DFT results

Ge3N4 [I-43d], C dopant on a N site, site fraction 1/16 by AM05 -> net spin moment of the cell 0.999 μB, largest spin moment on one atom 0.356 μB
In2Si2O7 [C2/m], neutral Si vacancy, 33-atom cell by PBE -> net spin moment of the cell 4 μB, largest spin moment on one atom 0.815 μB
2H-WSe2, As dopant on a Se site, +4.5% biaxial strain in the (0001) plane, 1/16 doping by mBJ (remark: doubtful) -> net spin moment of the cell 0.205 μB, largest spin moment on one atom 0.033 μB
rhombohedral perovskite LaCrO3, Ga dopant on a Cr site, site fraction 1/8 by PBEsol -> net spin moment of the cell 3 μB, largest spin moment on one atom 2.578 μB
SnSi2C3 [P3m1], neutral Sn vacancy, 24 atoms per supercell by PBE (remark: doubtful: the moment doesn't fit the electron count, so bands are partly filled on this k-mesh) -> net spin moment of the cell 1.124 μB, largest spin moment on one atom 0.351 μB
CuAu-ordered InGaP2 [P-4m2], neutral In vacancy, 32-atom cell by revPBE (remark: doubtful: the moment doesn't fit the electron count, so bands are partly filled on this k-mesh) -> net spin moment of the cell 0.778 μB, largest spin moment on one atom 0.139 μB
In3P2As [Imm2], Si dopant on an As site, doped with 11.1% silicon by r2SCAN (remark: doubtful) -> net spin moment of the cell 0.253 μB, largest spin moment on one atom 0.036 μB
MgMnMo2N4 [P-3m1], Cd dopant on a Mg site, site fraction 1/4 by HSE06 -> net spin moment of the cell 19.33 μB, largest spin moment on one atom 3.763 μB
ordered Mg0.25Cd0.25Zn0.5O [Pm], P dopant on an O site (next to 1 Cd, 2 Mg and 1 Zn), site fraction 1/16 by rev-vdW-DF2+U -> net spin moment of the cell 1 μB, largest spin moment on one atom 0.231 μB
ordered Cd0.25Zn0.75O [P3m1], P dopant on an O site (site 3 of 8), site fraction 1/24 by PBE+D3 -> net spin moment of the cell 1.055 μB, largest spin moment on one atom 0.500 μB
ordered In0.5GaAl0.5O3 [R3], Hg dopant on an Al site, site fraction 1/4 by PBE -> net spin moment of the cell 0.999 μB, largest spin moment on one atom 0.131 μB
HfZrS4 [P-3m1], As substituting for S (next to 3 Zr), 1 in 16 by r2SCAN+rVV10 (remark: doubtful) -> net spin moment of the cell 0.312 μB, largest spin moment on one atom 0.088 μB
ordered Al0.4In0.4Ga0.2P [Pm], neutral In vacancy (site 4 of 4), 40 atoms per supercell by PBE+D3(BJ) (remark: doubtful: the moment doesn't fit the electron count, so bands are partly filled on this k-mesh) -> net spin moment of the cell 0.569 μB, largest spin moment on one atom 0.204 μB
Al3InP4 [P-43m], neutral In-on-P antisite, 32-atom cell by rev-vdW-DF2 (remark: doubtful: the moment doesn't fit the electron count, so bands are partly filled on this k-mesh) -> net spin moment of the cell 0.845 μB, largest spin moment on one atom 0.134 μB
Mg2SSe [C2/m], P substituting for S, under -2.4% of biaxial strain in the (11-20) plane ({110} on the underlying cubic axes), 1 in 9 by PBEsol (remark: doubtful: the moment doesn't fit the electron count, so bands are partly filled on this k-mesh) -> net spin moment of the cell 0.889 μB, largest spin moment on one atom 0.207 μB
In2YAlN4 [P3m1], neutral In vacancy (site 2 of 2), under +1.5% of biaxial strain in the (0001) plane (on the ordered crystal's own axes), 32-atom cell by LDA -> net spin moment of the cell 3 μB, largest spin moment on one atom 0.738 μB